DFT results

Task: estimate the DFT-LDA result for the (11-20) surface plane of CrZnTe2 (R-3m, #166) (t_film = 7.9 Å) (remark: not the ground state).
Answer: workfunction 4.50 eV

Task: estimate the PBE+D4 result for an ultrathin sheet of Ga6Te3Se2S (remark: doubtful: it includes the strain energy of another functional's geometry).
Answer: ΔH_f -0.34 eV atom⁻¹

Q: What does WC give for the (11-20) surface plane of rhombohedral Bi (R-3m, #166) (t_film = 11.5 Å)?
A: The surface energy is 0.47 J/m².
In the lab, Bi (phase not stated) shows a mean surface energy of 0.5 J/m² (513 K).

Task: estimate the hybrid DFT (HSE06) result for an ultrathin sheet of ZrPI (P3m1, #156) (N = 2 layers) (remark: doubtful).
Answer: electron affinity 5.99 eV

Q: What does DFT (PBE) give for the (010) surface of TaVH (Fdd2) (4.5 Å film)?
A: The electronic density of states near the Fermi level (within about 0.2 eV) is 0.790 states/eV per atom.

Task: estimate the MACE-MPA-0 (machine-learned potential) result for a neutral S-on-Sn antisite in ZrSnS3Se (P3m1) (24-atom cell, from the pure elements) (remark: doubtful: it includes the strain energy of another functional's geometry).
Answer: defect formation energy 3.24 eV

Task: estimate the PBEsol+D3 result for SnGe2O6 (C2, #5) (remark: doubtful: it includes the strain energy of another functional's geometry).
Answer: formation energy referenced to the P3221 phases of GeO2 and SnO2 -8.367 meV/atom

Q: What does PBE+D3 give for GeSiCSn (P3m1, #156)?
A: The electronic density of states near the Fermi level (within about 0.2 eV) is 0.053 states/eV per atom.

Task: estimate the DFT (r2SCAN) result for the (10-10) surface plane of WTiC2 (R-3m, #166) (t_film = 3.5 Å).
Answer: electronic density of states near the Fermi level (within about 0.2 eV) 0.513 states/eV per atom

Q: What does DFT (PBE) give for Se_{Te}^× (6-fold site) in ordered Sb2Se1.5Te1.5 (P-1, #2) (30-atom host supercell)?
A: The calculated energy separation between the highest filled and lowest empty states is 0.053 eV.

Q: What does DFT (PBEsol) give for an ultrathin sheet of NbWTeS3 (remark: doubtful)?
A: The electronic density of states near the Fermi level (within about 0.4 eV) is 0.508 states/eV per atom.

Q: What does DFT (PBE) give for InGaAl2As2Sb2 (Fmm2) (remark: doubtful: the gap is so narrow that the bands may be inverted)?
A: The electron effective mass m* is 0.03 m₀.